Simulation summary

[HSE] Tl2WO6 (space group P2/c), element: Li: mean binding energy of Li in the voids = 3.42 eV, mean voltage on filling with Li = 3.42 V, swelling on filling with Li = 16.8 %, calculated band gap once filled with Li = 2.34 eV
[r²SCAN] VW4C5 (space group P6_3/mmc): density = 13.92 g/cm³, energy above competing phases = 44 meV/atom, cohesive energy = 7.68 eV/atom, states at Fermi level = 0.23 per eV per atom
[r²SCAN] Zr3W2N6 (space group R-3m): shear modulus = 42 GPa, Young's modulus = 113 GPa
[r²SCAN] ScZr3N4 (space group Pm-3m): density = 6.55 g/cm³, energy above competing phases = 5 meV/atom, cohesive energy = 7.06 eV/atom, states at Fermi level = 0.28 per eV per atom
[r²SCAN] NbGe2 (space group Fddd): volume = 16.2 Å³ per atom
[r2SCAN+rVV10] LaWB4 (space group Cmmm): formation energy = -0.50 eV per atom
[r²SCAN] Ta2ReGe (space group P4/nmm): volume = 16.3 Å³ per atom
[the RPA on parting layers (on PBEsol's orbitals, with r2SCAN+D4's spacing and relaxation)] HAsO3 (space group P-1): exfoliation energy by the RPA = 36.2 meV/Å²
[r2SCAN+rVV10] Sr8Zn4Ta3SbO20F4 (space group P-1), (011) surface: surface energy = 1.24 J/m²
[r²SCAN] Ta8Nb4N12H (space group Amm2), no spin: calculated band gap = 0.00 eV
[r2SCAN+rVV10] CsTh2As2P (space group P6_3mc): energy of the cheapest swap of two unlike atoms = 4.28 eV
[r²SCAN] Magnéli phase V8O15, neutral Va(O) center: change of the net moment by a vacancy = 2 μB
[r2SCAN+rVV10] B2SO6 (space group P21/c): shear modulus = 33 GPa, Young's modulus = 76 GPa
[PBEsol, with faces that a learned potential relaxed and DFT didn't] Al2SnSe4 (space group Cccm): formation energy of a 5 nm particle, from slabs that a learned potential relaxed and DFT didn't = -0.637 eV per atom
[HSE] CaBe15Se16 (space group P-3m1): volume = 15.9 Å³ per atom
[HSEsol] Ca2AcPI4 (space group P3m1): calculated band gap = 2.74 eV